Computed values

| Crystal | Symmetry | Case | Functional | Computed largest gap near EF [eV] | Computed gap between the highest occupied and lowest unoccupied levels [eV] |
|---|---|---|---|---|---|
| Tl₃BS₃ | P2₁/m, monoclinic | As replacing S (site 2 of 2), substitution level 1/12 | vdW-DF-cx | 0.512 | 0.000 |
| Pb3Zr2TiO9 | P3m1 | neutral Ti-on-Pb antisite (site 2 of 3), 30-atom cell | PBEsol | 2.312 | 0.000 |